Simulation summary

MgY$_{3}$N$_{2}$ [P6$_{3}$/mmc] was studied in DFT-r2SCAN, where its volume equals 19.6 Å³/atom.

Within r2SCAN+U, double perovskite barium nickel tungstate is found to have a largest local moment of 1.73 Bohr magnetons, a saturation magnetic polarisation J$_{s}$ of 0.00 T and an energetic preference for ferromagnetism over the lowest-lying alternative ordering of -12 meV per magnetic atom. Experiment gives it an ordered moment of 2.3 μB (perovskite, for Ni, neutron diffraction).

AlZnSbTe [P3m1] was studied in HSE06+D3, where its volume equals 27.9 Å³/atom.

the In$_{3}$AsTe$_{3}$ (010) surface [Cm] was studied in r2SCAN+rVV10, where its surface formation energy equals 0.49 J/m².

The (10-11) surface of Sr3Co2O6 [R-3c] was studied in DFT-r2SCAN (remark: may be polar), where its surface formation energy equals 1.11 J/m².

CrVB$_{4}$ [P6/mmm] was studied in DFT-r2SCAN, where its formation energy from the elements equals -0.56 eV atom⁻¹.

Within DFT-r2SCAN, Co3ZnC [Pm-3m] is found to have a volume of 10.3 Å³/atom.

Within r2SCAN+U, the (11-20) surface of CaCoOS [P63mc] is found to have a surface formation energy of 0.94 J/m².

Within DFT-HSE06, olivine-type cadmium orthogermanate [Pnma] is found to have a formation energy from the elements of -1.42 eV atom⁻¹.

Within DFT-r2SCAN, Y3Fe2Si3 [Cmcm] is found to have a net magnetization of 0.00 μB per atom.

Hf3Se5 [P31m] was studied in vdW-DF-cx, where its formation energy from the elements equals -1.04 eV atom⁻¹.

Rh$_{6}$Ni$_{5}$ [P$\bar{1}$] was studied in r2SCAN+rVV10, where its volume equals 12.4 Å³/atom.